DFT results

compound & symmetry & case & method & computed band gap [eV] & expt. \\
\hline
S & P21/c & +2% biaxial strain in the (010) plane & HSE06+D3(BJ) & 3.33 & unstrained S (Fddd): band gap = 2.65 eV (direct) \\
α-Bi$_{2}$O$_{3}$ & - & +1% uniaxial strain along [100] & HSE06 hybrid DFT & 3.27 & unstrained Bi2O3 (α, monoclinic, P21/c): band gap = 2.8 eV \\
hexagonal VO & No. 186 & - & r²SCAN+SOC & 0.00 & - \\
tetragonal TiRhCo$_{2}$ & No. 123 & - & r²SCAN+SOC & 0.00 & - \\
monoclinic ZrSn$_{2}$S$_{4}$Se$_{2}$ & No. 8 & - & DFT-LDA & 0.40 & - \\
monoclinic Sb$_{2}$AsTe & No. 12 & - & HSE06 hybrid DFT & 0.00 & - \\
orthorhombic TiWCo$_{5}$Pt & No. 25 & - & HSE06 hybrid DFT & 0.00 & - \\
monoclinic Ta$_{3}$NbO$_{10}$ & No. 8 & - & DD-PBE0 & 3.39 & - \\
triclinic C$_{13}$H$_{16}$Ru & No. 2 & at 4 GPa & optB88-vdW & 3.00 & - \\
rhombohedral SnGe$_{3}$Si$_{10}$ & No. 160 & +2% biaxial strain in the (0001) plane & DFT (PBEsol) & 0.00 & - \\
orthorhombic Ag$_{2}$ZrSSe$_{2}$ & No. 36 & - & HSE06 hybrid DFT & 1.63 & - \\
A-La$_{2}$O$_{3}$ & - & - & r²SCANh & 5.09 & band gap = 6.0 eV \\